First-principles data

iron tetrachloride (FeCl4) (space group Cmmm), neutral Fe antisite on the Cl site (1-fold site), simulation box of 30 atoms | r²SCAN+rVV10 | average nearest-neighbor outward relaxation at the defect site: 0.511 angstrom | max. displacement of host atoms: 1.410 angstrom
SrB2MnO6 (space group R-3), neutral vacant B site, simulation box of 40 atoms | r2SCAN (remark: doubtful) | average nearest-neighbor outward relaxation at the defect site: 0.132 angstrom | max. displacement of host atoms: 0.245 angstrom
IrPbKH6 (space group P3m1), neutral vacant Pb site, simulation box of 72 atoms | r2SCAN | average nearest-neighbor outward relaxation at the defect site: -0.141 angstrom | max. displacement of host atoms: 0.701 angstrom
ordered AlP0.8Sb0.2 (space group I-4), neutral Al antisite on the Sb site, simulation box of 40 atoms | HSE06 | average nearest-neighbor outward relaxation at the defect site: -0.015 angstrom | max. displacement of host atoms: 0.128 angstrom
GaRhSb (space group F-43m), neutral Rh antisite on the Sb site, simulation box of 24 atoms | r2SCAN | average nearest-neighbor outward relaxation at the defect site: -0.050 angstrom | max. displacement of host atoms: 0.116 angstrom
copper antimony disulfide (CuSbS2) (space group P-1), neutral vacant S site (4-fold site), simulation box of 32 atoms | r2SCAN | average nearest-neighbor outward relaxation at the defect site: -0.027 angstrom | max. displacement of host atoms: 0.671 angstrom
Cr4Nb4CN3 (space group Amm2), neutral Cr antisite on the Nb site (next to 5 N), simulation box of 24 atoms | r2SCAN (remark: doubtful) | average nearest-neighbor outward relaxation at the defect site: -0.054 angstrom | max. displacement of host atoms: 0.062 angstrom
PuAl3 (space group Pm-3m), neutral Al vacancy, 32-atom cell | PBEsol | average nearest-neighbor outward relaxation at the defect site: 0.001 angstrom | max. displacement of host atoms: 0.051 angstrom